{"formula": "aqueous [Co(OH)4(H2O)2]⁻", "case": "octahedral, singlet", "xc": "B3LYP-D4/C-PCM with 12 explicit outer waters", "average Co–O distance to the hydroxo ligands [Å]": 1.906, "average cobalt–water bond length [Å]": 2.010, "mean number of hydrogen bonds accepted from the solute by outer-shell water molecules": 6, "average number of hydrogen bonds accepted from outer-sphere water molecules": 8.5}
{"formula": "unsupported 2-cation-layer Hf0.5Zr0.5O2 (100) slab cleaved from the centrosymmetric orthorhombic Pbcn phase", "case": "Miller indices referred to a 4.9 × 5.7 × 5.2 Å cell, alternating Hf and Zr planes, clean surface", "xc": "PBEsol on r²SCAN+rVV10 geometries", "remark": "not checked against measurements; the film left that phase as it relaxed, and what it became depends on the search", "slab energy in excess of the bulk crystal divided by the total area of both surfaces [J m⁻²]": 1.223, "E_rel (reference: bulk monoclinic P21/c) [meV per cation]": 1278.4, "magnitude of the vacuum-level step across the film [eV]": 0.00}
{"formula": "non-crystalline In–Ga–Zn oxide with [In]:[Ga]:[Zn] = 4:1:1", "case": "O atom (bonded to 4 In; 3.92 Å from the defect) at an O vacancy holding one H (charge -1; as H on metal; the missing O was bonded to 4 In; nearest metals Ga at 1.7 Å, In at 1.7 Å, In at 1.8 Å, In at 3.2 Å and Zn at 3.6 Å)", "xc": "DFT-r2SCAN", "remark": "not checked against measurements; a learned potential made the glass; it may ionize in a larger cell; metals trap two of the electrons, and in HSE06 such forms are almost never as stable as charge +1; without the cell's charged background, about 0.2 eV higher per unit of positive charge; with the core hole its sign may differ", "initial-state oxygen 1s core-electron binding energy minus its mean value in the film without defects [eV]": 0.25, "initial-state O 1s core-level binding energy shift relative to the same atom in the defect-free structure [eV]": 0.17}
{"formula": "N2H4* → NH2NH* + H* on Mo(110) precovered with 3.6 Br/nm²", "case": "simulation cell of 1.12 nm² in the surface plane", "xc": "r²SCAN+rVV10//rev-vdW-DF2", "remark": "the same calculation in rev-vdW-DF2 missed its lab check on clean surfaces' barriers", "barrier height from the adsorbed reactant to the transition state [eV]": 0.66, "reverse barrier referenced to the products adsorbed separately [eV]": 1.76, "transition-state destabilisation relative to the clean surface, both energies referenced to the gas (positive = less stable) [eV]": 0.08}
{"formula": "InGaZnO4", "sg": "No. 10", "case": "Li_Zn-Sn_In, Ga/Zn row ordering, q = 0, In site with 6 In–O bonds of 2.17–2.23 Å", "xc": "DFT-r2SCAN", "net atomic charge from Bader analysis for one O atom 1.0 Å from the center of the defect [e]": -1.29, "net atomic charge from Bader analysis for one O atom 2.1 Å from the center of the defect [e]": -1.32, "⟨q_Bader⟩ over 2 O atoms at 2.5 Å from the defect centre [e]": -1.29, "net atomic charge from Bader analysis for one Zn atom 2.9 Å from the center of the defect [e]": 1.33, "net atomic charge from Bader analysis for one O atom 3.0 Å from the center of the defect [e]": -1.29, "⟨q_Bader⟩ over 3 O atoms at 3.1 Å from the defect centre [e]": -1.32}
{"formula": "gas-phase dissociative ionization e⁻ + GaEt3 → GaEt2⁺ + C2H5 + 2 e⁻", "xc": "ωB97M-V//ωB97X-D3(BJ)", "remark": "not checked against measurements", "0 K thermochemical threshold energy [eV]": 8.75}
{"formula": "wurtzite-structure GaN with 25% of its cation sites occupied by Sc", "case": "(0001) film, in-plane biaxial strain +2%, a single quasi-random Ga36Sc12N48 configuration", "xc": "DFT-r2SCAN", "remark": "not checked against measurements", "lattice constant a [Å]": 3.339, "c lattice parameter [Å]": 5.114}
{"formula": "gas-phase reaction Bi(OiPr)3 + NH3 → Bi(NH2)(OiPr)2 + iPrOH", "xc": "PBE0-D3(BJ)", "remark": "not checked against measurements; the saddle lies below the separated products; the barrier from the reactants' complex may be much higher", "enthalpy of activation, ΔH‡, at T = 298 K for a single step, with separated reactants as the zero of enthalpy [kJ mol⁻¹]": 34.0, "activation entropy at 298 K and 1 bar for a single step, relative to separated reactants [J/(mol K)]": -139}